TiZrSe3Te (P3m1) / r2SCAN+rVV10 (remark: without LO-TO splitting) / highest phonon wavenumber at q = 0 (without LO–TO splitting): 281 cm⁻¹